[r2SCAN+rVV10] F_Se in free-standing monolayer 2H-WSe2 under 2% biaxial compressive strain (remark: not checked against measurements): formation energy of the neutral defect relative to gas-phase F2 and solid Se = -0.73 eV